Relaxed structures from a DFT study of these cases:
- an O dangling bond (backed by one Si) with added CH3 near the interface of SiO2 on Si0.75Ge0.25(001) strained to Si
- an O dangling bond (backed by one Si) near the interface of SiO2 on Si0.75Ge0.25(001) strained to Si

They can include metastable forms and reference structures, such as a clean host or a free molecule. Learned potentials proposed many of the starting structures, and made any amorphous part.

A periodic cell (CGe20H8O69Si113), relaxed in HSE06:
211
Lattice="10.8886 0 0 0 10.8886 0 0.5327 0.1803 30.2467" pbc="T T T"
O 2.823 8.203 0.182
O 8.319 2.722 0.295
Si 4.413 4.126 0.64
Si 1.666 7.109 0.619
Si 3.945 9.325 0.649
Si 1.288 1.289 0.721
Si 7.248 1.574 0.796
Si 7.466 7.389 0.794
Si 9.157 9.117 0.77
Si 9.426 3.793 0.884
Si 2.826 5.424 1.859
Si 2.824 0.041 1.984
Si 8.313 5.535 2.011
Si 0.103 8.208 1.988
Si 5.588 8.21 1.961
Si 5.675 2.777 2.07
Si 8.296 10.856 2.116
Si 0.051 2.611 2.191
Si 4.211 1.408 3.335
Si 1.51 4.075 3.323
Si 4.209 6.783 3.272
Si 6.99 4.155 3.42
Si 9.705 6.815 3.396
Si 1.475 9.557 3.359
Si 6.858 9.555 3.422
Si 9.618 1.284 3.534
Si 2.877 2.766 4.718
Si 2.876 8.177 4.662
Si 8.301 8.194 4.722
Ge 5.509 0.028 4.795
Si 8.313 2.762 4.788
Ge 0.148 5.412 4.766
Ge 5.529 5.453 4.76
Ge 0.127 10.824 4.852
Ge 1.541 6.837 6.135
Si 4.157 9.504 6.145
Ge 1.522 1.401 6.158
Ge 6.933 1.413 6.181
Si 4.189 4.081 6.166
Si 9.666 4.063 6.183
Ge 6.947 6.845 6.153
Si 9.611 9.481 6.2
Si 2.87 5.449 7.547
Si 8.307 5.431 7.522
Si 5.544 8.199 7.531
Si 11.006 8.155 7.532
Si 2.848 10.875 7.533
Si 8.294 10.889 7.549
Si 11.015 2.729 7.56
Si 5.549 2.761 7.551
Si 4.187 1.383 8.868
Si 9.638 1.373 8.915
Si 1.514 4.071 8.893
Si 6.953 4.084 8.896
Si 4.205 6.834 8.909
Si 9.653 6.793 8.878
Si 1.48 9.514 8.883
Si 6.918 9.537 8.893
Si 8.297 8.163 10.212
Si 2.884 2.74 10.263
Si 8.299 2.747 10.288
Ge 5.575 5.44 10.283
Ge 11.004 5.406 10.267
Si 2.849 8.202 10.27
Ge 5.526 10.912 10.266
Ge 10.995 10.86 10.288
Si 9.596 9.471 11.636
Ge 1.536 1.369 11.669
Ge 6.892 1.417 11.701
Si 4.219 4.067 11.683
Si 9.655 4.064 11.695
Ge 1.514 6.793 11.671
Ge 6.978 6.832 11.688
Si 4.163 9.568 11.674
Si 11.039 2.717 13.03
Si 10.934 8.107 13
Si 5.552 8.236 12.982
Si 8.226 10.818 12.976
Si 2.914 5.429 13.057
Si 8.334 5.429 13.083
Si 2.858 10.902 13.125
Si 5.531 2.783 13.153
Si 9.613 1.285 14.231
Si 1.421 9.432 14.306
Si 1.554 4.051 14.387
Si 4.268 6.886 14.357
Si 6.875 9.523 14.411
Si 4.179 1.417 14.548
Si 6.974 4.134 14.485
Si 9.64 6.801 14.482
Si 10.893 10.748 15.571
Si 8.374 2.646 15.668
Si 2.809 8.157 15.686
Ge 11.09 5.41 15.784
Ge 5.769 5.74 15.826
Si 8.254 8.208 15.787
Si 3.013 2.967 15.928
Ge 5.577 10.913 15.885
O 1.057 0.869 16.315
Si 10.07 3.619 16.944
Si 7.302 1.16 17.119
Si 4.202 4.596 17.057
Si 1.814 6.567 17.094
Si 3.961 9.61 17.083
Si 9.405 9.746 17.063
Si 0.797 2.01 17.431
O 2.303 2.623 17.424
Ge 6.928 7.175 17.494
O 3.023 5.598 17.622
O 8.367 10.902 17.617
H 3.028 10.536 17.78
O 5.022 3.977 18.319
H 9.63 3.997 18.298
O 6.809 2.02 18.413
O 1.095 7.206 18.404
O 9.989 8.954 18.376
Si 5.332 8.563 18.61
O 11.183 1.252 18.768
Si 6.323 3.41 19.077
O 7.547 4.477 19.129
Si 10.627 7.668 19.134
O 9.586 6.416 19.17
Si 8.009 6.026 19.373
O 5.936 9.846 19.46
O 4.74 7.539 19.754
Si 10.902 1.249 20.351
O 5.849 3.112 20.575
O 11.042 8.142 20.621
O 9.317 1.185 20.727
O 0.665 2.596 20.927
O 0.682 10.78 20.949
O 4.65 0.795 20.999
O 7.759 6.319 20.962
Si 5.629 10.405 20.952
O 3.259 2.962 21.191
Si 4.723 2.353 21.434
Si 4.551 7.671 21.362
Si 10.918 9.433 21.577
O 7.026 10.883 21.584
O 1.573 4.936 21.724
O 3.038 7.233 21.713
Si 8.584 0.241 21.835
Si 1.804 3.328 21.804
O 4.89 9.21 21.766
O 9.338 9.7 21.82
O 5.548 6.715 22.184
Si 7.03 6.127 22.403
Si 2.344 6.064 22.594
H 2.321 0.885 22.938
O 6.972 4.572 22.863
O 5.213 2.538 22.964
O 0.764 9.165 22.979
O 8.76 0.922 23.28
O 1.685 2.841 23.334
O 3.513 5.276 23.367
O 7.74 6.967 23.593
O 1.363 6.724 23.685
C 1.95 1.515 23.75
Si 6.2 3.504 23.815
H 1.036 1.067 24.139
Si 0.67 8.09 24.18
H 2.701 1.531 24.54
O 10.033 7.767 24.51
O 7.223 2.561 24.628
Si 8.114 1.218 24.724
O 5.335 4.322 24.904
Si 3.946 5.139 24.904
Si 8.594 7.234 24.942
O 7.214 10.829 25.185
O 4.16 6.614 25.519
O 1.375 8.702 25.477
O 9.357 1.487 25.72
O 2.771 4.346 25.652
O 8.736 5.838 25.761
O 7.952 8.383 25.897
O 5.446 8.883 26.009
Si 6.902 9.584 26.183
H 2.871 10.614 26.161
O 0.77 2.735 26.416
Si 4.566 7.677 26.661
Si 2.154 9.445 26.679
Si 10.17 2.266 26.874
Si 2.05 3.612 26.873
O 9.353 3.627 27.227
Si 8.982 5.209 27.233
O 3.233 8.37 27.271
O 3.14 2.638 27.565
O 5.329 4.161 27.671
O 6.957 10.211 27.682
O 5.403 6.847 27.783
O 1.085 9.951 27.787
O 1.631 4.761 27.917
O 10.203 6.04 27.927
O 5.379 1.46 27.999
O 10.348 1.189 28.079
O 7.619 5.399 28.072
Si 4.582 2.841 28.257
Si 6.037 5.464 28.346
Si 6.166 0.251 28.747
Si 0.574 5.552 28.828
Si 11.026 10.783 28.799
O 9.927 9.772 29.44
O 1.373 6.761 29.542
H 7.727 7.322 29.608
O 5.119 10.207 29.559
O 7.219 0.957 29.737
O 4.417 3.15 29.841
O 10.875 4.517 29.906
H 2.378 2.427 30.013
O 5.78 5.379 29.95
O 0.976 0.381 30.084
